Simulation summary

the aqueous cleavage of the In-O bond of In(OH)2(H2O)-OSn(OH)3 (a cluster model of an oxide of In, Ga, Zn or Sn, such as IGZO or ITO) by F⁻ (3 additional explicit water molecules, 1 M etchant, pathway in which the metal first binds the incoming group) was studied in ωB97M-V/C-PCM//B3LYP-D4 (remark: this method missed its lab check; the metal has fewer neighbors than in many solids, so may react far more easily than its film; the metal may hold too few waters; ωB97M-V's barriers on metals are below measured ones; forms with a further bridge, which can be much lower, were left out), where its maximum Gibbs energy rise from the reactants or any minimum to a later transition state at 25 °C equals 38.7 kJ/mol and its decadic logarithm of the Eyring–Polanyi rate per bond in s⁻¹ at 25 °C with etchant at 1 mol dm⁻³ equals 6.0.

Within ωB97M-V/SMD//B3LYP-D4, the aqueous cleavage of the Si-O bond of SiF-O at a corner of the prism Si6O9, on the edge between its two triangles, whose other corners bear H (a cluster model of SiO2) by F⁻ (3 further explicit waters, etchant at 1 mol/L, associative path) (remark: this method missed its lab check) is found to have a maximum Gibbs energy rise from the reactants or any minimum to a later transition state at 25 °C of 50.1 kJ/mol, a decadic logarithm of the Eyring–Polanyi rate per bond in s⁻¹ at 25 °C with etchant at 1 mol dm⁻³ of 4.0 and a log k2 (Eyring, per bond, k2 in M⁻¹ s⁻¹, 25 °C, infinite dilution) of 4.3.

Within r2SCAN-D4/SMD//B3LYP-D4, aqueous Si-Ge scission with the HF/H3O⁺ pair as the etchant (SiH(GeH3)2-GeH3 cluster for SiGe) (3 additional explicit water molecules, 1 M preassociated etchant, direct pathway without adduct formation) (remark: this method missed its lab check; a lower path may exist; ωB97M-V's barriers for Ge and SiGe are far above those from measured etch rates) is found to have a maximum Gibbs energy rise from the reactants or any minimum to a later transition state at 25 °C of 138.6 kJ/mol and a base-10 logarithm of the per-bond Eyring rate in s⁻¹ at 25 °C and a pre-associated etchant concentration of 1 mol L⁻¹ of -11.5.

Within ωB97M-V/SMD//B3LYP-D4, the aqueous cleavage of the Si-O bond of Si(OH)F2-OSiH3 (a cluster model of SiO2) by water (6 further explicit waters, in pure water, an alternative to the lowest path found, associative path) (remark: this method missed its lab check) is found to have a maximum Gibbs energy rise from the reactants or any minimum to a later transition state at 25 °C of 37.0 kJ/mol.

the aqueous oxidation of the Si-Ge bond of SiH2-Ge on an edge of a ten-atom cage cut from silicon and capped with H, as on a (100) face, with Si elsewhere (a cluster model of SiGe) by peracetic acid (3 further explicit waters, etchant at 1 mol/L, an alternative to the lowest path found, multistep oxidation) was studied in PBE0-D3(BJ)/SMD//B3LYP-D4 (remark: this method missed its lab check; ωB97M-V's barriers for Ge and SiGe are far above those from measured etch rates), where its maximum Gibbs energy rise from the reactants or any minimum to a later transition state at 25 °C equals 101.9 kJ/mol.

the cleavage of the Si–N bond of the silicon nitride cluster model Si(NH2)3-NH2 by H3PO4 in aqueous solution (A-type (associative) path, +1 explicit H2O, 1 M etchant) was studied in ωB97M-V/C-PCM//B3LYP-D4 (remark: this method missed its lab check; ωB97M-V's Si-N barriers are far below those from measured etch rates), where its maximum Gibbs energy rise from the reactants or any minimum to a later transition state at 25 °C equals 27.5 kJ/mol and its decadic logarithm of the Eyring–Polanyi rate per bond in s⁻¹ at 25 °C with etchant at 1 mol dm⁻³ equals 8.0.

Within LC-ωPBE-D3(BJ)/SMD//B3LYP-D4, the wet-etch reaction in which aqueous OH⁻ breaks the Si-Si bond of silicon modeled as a Si(SiH3)(OH)2-SiH3 cluster (no further explicit waters, etchant at 1 mol/L, associative path) (remark: this method missed its lab check; with so few waters the barrier may be far off) is found to have a maximum Gibbs energy rise from the reactants or any minimum to a later transition state at 25 °C of 56.0 kJ/mol and a decadic logarithm of the Eyring–Polanyi rate per bond in s⁻¹ at 25 °C with etchant at 1 mol dm⁻³ of 3.0.

Within r2SCAN-D4/SMD//B3LYP-D4, the breaking of the Ti-O bond in a cluster model of TiO2, Ti(OH)3-OTi(OH)3, on reaction with HF in the aqueous phase (1 explicit waters added, 1 mol/L etchant, incoming group attaches to the metal first) (remark: this method missed its lab check; the metal has fewer neighbors than in many solids, so may react far more easily than its film; the metal may hold too few waters; ωB97M-V's barriers on metals are below measured ones; forms with a further bridge, which can be much lower, were left out) is found to have a maximum Gibbs energy rise from the reactants or any minimum to a later transition state at 25 °C of 62.8 kJ/mol and a decadic logarithm of the Eyring–Polanyi rate per bond in s⁻¹ at 25 °C with etchant at 1 mol dm⁻³ of 1.8.

the cleavage of the Si–Si bond in the Si cluster model SiH2(SiH3)-SiH3 by HF in water (associative attack at 1 molar etchant, with 6 more water molecules included explicitly) was studied in PBE0-D3(BJ)/SMD//B3LYP-D4 (remark: this method missed its lab check), where its maximum Gibbs energy rise from the reactants or any minimum to a later transition state at 25 °C equals 111.0 kJ/mol and its decadic logarithm of the Eyring–Polanyi rate per bond in s⁻¹ at 25 °C with etchant at 1 mol dm⁻³ equals -6.7.

the oxidative attack of H2O2 together with HCl on the Si–Si bond of the silicon model cluster SiH(SiH3)F-SiH3 in water (cluster + 3 explicit waters, 1 mol dm⁻³ etchant as a preassociated complex, competing non-lowest path, single-step oxidation) was studied in DLPNO-CCSD(T)/CBS//B3LYP-D4 plus ωB97M-V/SMD solvation (remark: this method missed its lab check), where its maximum Gibbs energy rise from the reactants or any minimum to a later transition state at 25 °C equals 100.9 kJ/mol.

Within PBE0-D3(BJ)/SMD//B3LYP-D4, cleavage of the Si-N bond of Si(NH2)2-NH in ring Si(NH2)2NH(SiH2NH), a cluster model of silicon nitride, by HF plus H3O⁺ in water (associative reaction path, 1 M etchant as a preformed complex, 3 added explicit waters) (remark: this method missed its lab check; ωB97M-V's Si-N barriers are far below those from measured etch rates) is found to have a ΔG‡ at 25 °C (maximum rise in G from the reactants or any prior on- or off-path minimum) of 16.4 kJ/mol.

Within DLPNO-CCSD(T)/CBS//B3LYP-D4 plus ωB97M-V/SMD solvation, aqueous hydrolytic cleavage of the Si–Si bond of SiH3–SiH3 by water, a molecular cluster model of silicon (2 additional explicit water molecules, pure water, direct pathway without an adduct) (remark: this method missed its lab check) is found to have a maximum Gibbs energy rise from the reactants or any minimum to a later transition state at 25 °C of 160.6 kJ/mol and a log10 k (Eyring, per bond, k in s⁻¹, 25 °C, pure water) of -15.3.